Calculated properties

Q: What does r²SCAN+rVV10 give for a sheet of TaS2 (two layers, parallel, S over a deeper S)?
A: The workfunction is 5.16 eV.

Task: estimate the rSCAN result for a sheet of HfSTe (two layers, turned 180°, Te over Te).
Answer: workfunction 4.83 eV

Task: estimate the PBE+D3(BJ) result for a free-standing 2D crystal of Nb1 S2.
Answer: workfunction 6.05 eV